Computed values

formula & symmetry & functional & ionization potential (IP) [eV] \\
\hline
(11-20) CdAlAsS surface & No. 160 & r2SCAN+rVV10 & 5.8 \\